{"compound": "LaThOF₅", "space_group": "No. 187", "system": "element: F, temperature: 400, vacancies: 2", "method": "PET-MAD, by classical dynamics", "remark": "an upper limit", "log10 of the F tracer diffusion coefficient (or its upper bound) at 400 K with 2% F vacancies, from MD with a universal interatomic potential [cm²/s]": -7.36, "log10 partial ionic conductivity of fluorine at 400 K with 2% of F sites unoccupied (MD with a universal ML force field, value or upper bound) [S/cm]": -2.03}